Computed values

Compound & Symmetry & Case & Functional & DOS within ~0.2 eV of E$_{F}$ [states/eV per atom] \\
\hline
Pd5 V4 & I4/mmm, No. 139 & (001) surface plane, 7.4 Å film & DFT (PBEsol) & 1.102 \\
La1 Ni1 P2 Rh1 & P4/nmm, No. 129 & (100) surface plane, 12.2 Å film & r²SCAN+rVV10 & 0.373 \\